{"formula": "diamond cubic Si", "sg": "Fd-3m", "case": "interstitial As, net spin 0 μB at charge +1 and 1 μB at charge 0", "xc": "r2SCAN + one-dimensional multiphonon theory with HSE06 coupling", "remark": "one vibration describes it poorly; such values missed their lab check badly, and real capture can be far faster", "direct multiphonon capture cross-section at 300 K (hole capture at charge 0) [cm²]": 2.7e-16}
{"formula": "monoclinic hafnium dioxide", "sg": "P21/c, monoclinic", "case": "H_i-Zr_Hf pair, overall spin moment 1 μB when the defect charge is 0, 0 μB when it is -1, metastable arrangement when it is 0", "xc": "DD-r2SCAN + one-dimensional multiphonon theory with HSE06 coupling", "remark": "one charge is never the lowest (negative U); the host also self-traps holes; other routes probably dominate; near or past the s-wave limit, so it only shows fast capture; depends on where the coupling is taken; such values missed their lab check badly, and real capture can be far faster", "direct multiphonon capture cross-section at 300 K (hole capture at charge -1) [cm²]": 7.6e-18}
{"formula": "monoclinic zirconium oxide", "sg": "P21/c, monoclinic", "case": "Te_O center, on O bonded to 4 Zr at 2.21 Å on average, magnetization 0 μB per cell at charge +4 and 1 μB per cell at charge +3", "xc": "HISS + one-dimensional multiphonon theory with HSE06 coupling", "remark": "it has rearranged away from the named sites; one charge is never the lowest (negative U); an unsure charge correction; other routes probably dominate; such values missed their lab check badly, and real capture can be far faster", "direct multiphonon capture cross-section at 300 K (electron capture at charge +4) [cm²]": 2e-16}
{"formula": "alpha-aluminium oxide", "sg": "R-3c, rhombohedral", "case": "C_i center, overall spin moment 0 μB when the defect charge is +2, 1 μB when it is +1, metastable arrangement when it is +2", "xc": "HSE06 + one-dimensional multiphonon theory", "remark": "the same atoms are lower as another defect; one charge is never the lowest (negative U); from an extrapolated curve; near or past the s-wave limit, so it only shows fast capture; such values missed their lab check badly, and real capture can be far faster", "direct multiphonon capture cross-section at 300 K (electron capture at charge +2) [cm²]": 9.7e-14, "direct multiphonon capture cross-section at 150 K (electron capture at charge +2) [cm²]": 1.6e-13, "direct multiphonon capture cross-section at 450 K (electron capture at charge +2) [cm²]": 8e-14, "direct multiphonon capture coefficient at 300 K (electron capture at charge +2) [cm³/s]": 1.8e-06, "activation energy of the capture cross-section near 300 K (electron capture at charge +2) [eV]": -0.01}
{"formula": "β-trisilicon tetranitride", "case": "V_N-Ge_Si pair, N site with 3 Si ligands, mean bond length 1.74 Å, net spin moment 0 μB when the charge is -1 and 1 μB when it is -2, metastable geometry at charge -1", "xc": "HISS + one-dimensional multiphonon theory with HSE06 coupling", "remark": "from an extrapolated curve; such values missed their lab check badly, and real capture can be far faster", "direct multiphonon capture cross-section at 300 K (electron capture at charge -1) [cm²]": 7.7e-19}
{"formula": "wurtzite GaN", "sg": "P63mc", "case": "Hg on Ga's site, net spin 1 μB at charge 0 and 0 μB at charge -1", "xc": "DD-r2SCAN + one-dimensional multiphonon theory with HSE06 coupling", "remark": "from an extrapolated curve; near or past the s-wave limit, so it only shows fast capture; such values missed their lab check badly, and real capture can be far faster", "direct multiphonon capture cross-section at 300 K (hole capture at charge -1) [cm²]": 7.9e-15}
{"formula": "α-quartz silicon(IV) oxide", "sg": "P3221, trigonal", "case": "Ag_i center, spin-polarized, total moment 0 μB at charge state +1 and 1 μB at charge state 0", "xc": "HISS + one-dimensional multiphonon theory with HSE06 coupling", "remark": "one charge is never the lowest (negative U); one vibration describes it poorly; from an extrapolated curve; near or past the s-wave limit, so it only shows fast capture; such values missed their lab check badly, and real capture can be far faster", "direct multiphonon capture cross-section at 300 K (electron capture at charge +1) [cm²]": 3.3e-12}
{"formula": "germanium-I", "case": "Si_Ge-N_Ge pair, spin-polarized, total moment 1 μB at charge state 0 and 0 μB at charge state -1", "xc": "HISS + one-dimensional multiphonon theory with HSE06 coupling", "remark": "from an extrapolated curve; such values missed their lab check badly, and real capture can be far faster", "direct multiphonon capture cross-section at 300 K (electron capture at charge 0) [cm²]": 1.6e-14}
{"formula": "InGaZnO4 (indium gallium zinc oxide)", "sg": "P2/m, monoclinic", "case": "V_In center, ordered-cation cell, In site, coordination number 6 (O), d_avg = 2.19 Å, M = 2 μB (q = -1), M = 1 μB (q = -2)", "xc": "HISS + one-dimensional multiphonon theory with HSE06 coupling", "remark": "one charge is never the lowest (negative U); from an extrapolated curve; near or past the s-wave limit, so it only shows fast capture; such values missed their lab check badly, and real capture can be far faster", "direct multiphonon capture cross-section at 300 K (hole capture at charge -2) [cm²]": 1.7e-14}
{"formula": "4H-carborundum", "case": "Ti_i center, spin-polarized, total moment 1 μB at charge state +3 and 2 μB at charge state +2", "xc": "HSE06 + one-dimensional multiphonon theory", "remark": "the carrier changes its orbital on the way; from an extrapolated curve; the repulsion is overstated; such values missed their lab check badly, and real capture can be far faster", "direct multiphonon capture cross-section at 300 K (hole capture at charge +2) [cm²]": 1.2e-20, "direct multiphonon capture cross-section at 150 K (hole capture at charge +2) [cm²]": 3.8e-22, "direct multiphonon capture cross-section at 450 K (hole capture at charge +2) [cm²]": 6.8e-20, "direct multiphonon capture coefficient at 300 K (hole capture at charge +2) [cm³/s]": 1.1e-13, "activation energy of the capture cross-section near 300 K (hole capture at charge +2) [eV]": 0.12}